CsNO3 (caesium nitrate) (Pmmn, no. 59), biaxially strained by -1% in the (100) plane / hybrid DFT (HSE06) / theoretical band gap 5.22 eV